amorphous InGaZnO4 generated with a cooling rate of 270 K/ps, In atom (neighbours O at 2.03, 2.11, 2.14, 2.20 and 2.22 Å; nearest metal In at 3.19 Å; 4.32 Å from the defect) at an O vacancy with one H 3.0 Å away (charge 0; as H on metal; the missing O was bonded to 1 In, 1 Ga and 1 Zn; the metals nearest to the vacant site are Zn at 1.7 Å, In at 2.1 Å, Ga at 2.5 Å, Zn at 3.2 Å and Zn at 3.5 Å); LAK on r2SCAN geometries (remark: not checked against measurements; a learned potential made the glass; the isotropic part lacks core polarization; this form is never the stable one in HSE06); isotropic ¹¹⁵In hyperfine coupling: 53.0 MHz; principal ¹¹⁵In hyperfine value (smallest in size): 51.1 MHz; principal ¹¹⁵In hyperfine value (middle in size): 51.4 MHz; principal ¹¹⁵In hyperfine value (largest in size): 56.5 MHz
amorphous In-Ga-Zn oxide (In:Ga:Zn = 1:1:2), In atom (neighbours O at 2.07, 2.11, 2.12, 2.14 and 2.53 Å; nearest metal Ga at 3.05 Å; 4.14 Å from the defect) at an O vacancy with one H 2.1 Å away (charge 0; as H on metal; the missing O was bonded to 1 In, 1 Ga and 2 Zn; the metals nearest to the vacant site are Zn at 1.6 Å, Zn at 1.9 Å, In at 2.2 Å, Ga at 3.0 Å and Ga at 3.5 Å); HSE06 on r2SCAN geometries (remark: not checked against measurements; a learned potential made the glass; it may ionize in a larger cell; this method's Ga and In couplings were 30 to 70% too small in two measured radicals; the isotropic part lacks core polarization; this form is never the stable one in HSE06); isotropic ¹¹⁵In hyperfine coupling: 82.0 MHz; principal ¹¹⁵In hyperfine value (smallest in size): 81.0 MHz; principal ¹¹⁵In hyperfine value (middle in size): 81.0 MHz; principal ¹¹⁵In hyperfine value (largest in size): 86.0 MHz
amorphous In-Ga-Zn oxide (In:Ga:Zn = 1:2:1), In atom (neighbours O at 2.18, 2.19, 2.19, 2.22, 2.23 and 2.23 Å; nearest metal Ga at 3.12 Å; 3.92 Å from the defect) at an O vacancy with one H 3.8 Å away (charge 0; as H on metal; the missing O was bonded to 1 In and 2 Ga; the metals nearest to the vacant site are In at 1.5 Å, Ga at 1.8 Å, Zn at 2.3 Å, Ga at 2.8 Å and Zn at 3.7 Å); HSE06 on r2SCAN geometries (remark: not checked against measurements; a learned potential made the glass; this method's Ga and In couplings were 30 to 70% too small in two measured radicals; the isotropic part lacks core polarization; this form is never the stable one in HSE06); isotropic ¹¹⁵In hyperfine coupling: -27.8 MHz; principal ¹¹⁵In hyperfine value (smallest in size): -27.6 MHz; principal ¹¹⁵In hyperfine value (middle in size): -27.7 MHz; principal ¹¹⁵In hyperfine value (largest in size): -28.2 MHz